{"compound": "TiNb2Pt", "space_group": "P42/mmc", "system": "V_Ti^× center, 32-atom supercell, referenced to the pure elements", "method": "PET-OMat-S (machine-learned potential)", "ΔE_f [eV]": 2.6}
{"compound": "SrCu2Al3", "space_group": "Cmcm", "system": "neutral Cu interstitial, 24-atom cell, from the pure elements", "method": "HSE06", "remark": "doubtful: it includes the strain energy of another functional's geometry", "ΔE_f [eV]": 1.6}